At the DFT (PBEsol) level, Co7Fe (space group Imm2) shows a spin polarisation near the Fermi level of -53.06 % and a largest spin moment on one atom of 2.418 μB. At the DFT (r2SCAN) level, trigonal Mg3Zn3S2Se4 (space group #156) (pressurized to 1 GPa) shows a mean electron mass of 0.19 m_e. At the optB88-vdW level, SnSSe (space group Ima2) shows a mean electron mass of 0.58 m_e. At the DFT (r2SCAN) level, monoclinic CuCo2CrO4 (space group #12) (under biaxial strain of +1.6% in the (001) plane) (remark: doubtful: the run may have ended in a false, metastable or unconverged electronic or spin state) shows a net moment of 0.53 μB/atom. According to r²SCAN+D4, monoclinic C22H18B2 (space group #14) (pressurized to 4 GPa) has a hole mass (harmonic mean over directions) of 2.259 m_e. According to DFT (PBEsol), trigonal BaMn2F6 (space group #162) (at the lattice parameters of PbMn2F6) has a largest spin moment on one atom of 4.541 μB. According to optB86b-vdW+U, cubic Sr2MnReO6 (space group #225) (remark: doubtful) has a net moment of 0.38 μB/atom. Measurements on Sr2MnReO6 (double perovskite, P21/c) find a saturation moment per atom of 0.28 μB (4.2 K, at 5 T). According to HSE06+D3, CuH4WNTe4 (space group I-4) has a volume of 20.7 Å³/atom. According to PET-OMAD-S (machine-learned potential), MgHgGe2P4 (space group I-4) has a volume of 21.9 Å³/atom. According to OFR2, TiW6Al (space group P4/mmm) has a density of states within about 0.2 eV of the Fermi level of 0.781 states/eV per atom. At the HISS level, triclinic C4H5BrN2O (space group #2) (pressurized to 1 GPa) shows a calculated smallest direct gap of 5.457 eV. At the DFT (r2SCAN) level, orthorhombic SiN (space group #58) shows a shear modulus (Hill average) of 93.99 GPa, a Young's modulus (Hill average) of 238.0 GPa, a Poisson's ratio (Hill average) of 0.266, a longitudinal speed of sound in a polycrystal of 10.25 km/s and a transverse speed of sound in a polycrystal of 5.787 km/s. According to DFT (r2SCAN), rhombohedral Y3C2 (space group #166) has a lattice constant a of 3.632 Å, a lattice constant c of 28.20 Å, a density of 4.496 g/cm³, a mean distance to the nearest neighbour of 2.435 Å, a shortest distance from C to its first shell of neighbours of 2.385 Å and a longest distance from C to its first shell of neighbours of 2.635 Å. According to DFT-LDA, AuNiIn2 (space group P3m1) (remark: doubtful: it includes the strain energy of another functional's geometry) has an energy of formation of 0.09 eV/atom. At the DFT (r2SCAN) level, monoclinic KH2PO3Se (space group #8) (remark: doubtful) shows a hole mass (harmonic mean over directions) of 4.690 m_e. According to mBEEF, MoPt3Si5 (space group P3m1) has a calculated band gap of 0.00 eV. According to DFT (PBEsol), hexagonal ZnTe (space group #186) (uniaxially strained by -2% along [11-20]) has a hole mass (harmonic mean over directions) of 0.229 m_e, an energy relative to the unstrained cell of 2.597 meV/atom and a uniaxial stress, positive in tension of -1.388 GPa. When unstrained ZnTe (zincblende, F-43m) is measured, the hole mass is 0.6 m_e. According to r²SCAN+rVV10, rhombohedral Ga3N2As (space group #155) has a mean electron mass of 0.23 m_e. According to DFT (r2SCAN), tetragonal V7Ge (space group #139) has a density of states within about 0.2 eV of the Fermi level of 1.275 states/eV per atom. According to MACE-MPA-0 (machine-learned potential), hexagonal Zr3Ti3GaBi2 (space group #189) ((0001) biaxial strain, ε∥ = +2.4%, ε⊥ = 0) has an energy relative to the unstrained cell of 19.12 meV/atom and a mean in-plane stress, positive in tension of 5.667 GPa. According to HISS+SOC, NbW7 (space group P4/mmm) (at 16 GPa) has a calculated band gap of 0.00 eV. According to MACE-MPA-0+D3(BJ) (machine-learned potential), monoclinic C4H9PO4S (space group #7) (uniaxially strained by +3% along [001]) has a volume of 11.3 Å³/atom. At the DFT (PBEsol) level, Zn2Pb3SnS6 (space group P3m1) (on the lattice of Cd2Pb3SnS6) shows a mean electron mass of 0.27 m_e. According to r²SCAN+rVV10, CsNa4Cl5 (space group Immm) (remark: doubtful: it includes the strain energy of another functional's geometry) has an energy of formation of -2.08 eV/atom.